DFT results

| Compound | Symmetry | Case | Functional | Remark | Result |
|---|---|---|---|---|---|
| beta-gallium sesquioxide | C2/m | Liᵢ-S(O), charge +1, on the O site with 3 Ga at 1.84 to 1.94 Å, atom: Ga with 3 O at 1.82 to 1.85 Å and 1 S at 2.17 Å, 2.2 Å from the defect | r2SCAN | - | Bader charge of Ga (ground state) 1.78 e; change in the Bader charge of Ga (from the perfect crystal) -0.13 e |
| clean GaN(101̄0) | - | surface Ga atom (bonded to 3 N, and to I of the adsorbate; 0.2 Å below the adsorbate-free surface's top heavy atom; one of 2 alike) beside intact adsorbed SiH2I2, coverage = 1.01/nm2 | r²SCAN on r²SCAN+rVV10 geometries | at best metastable, as a reacted form is lower | Bader charge of Ga (ground state) 1.50 e; Bader charge of Ga (with the core hole, counting its charge) 1.74 e |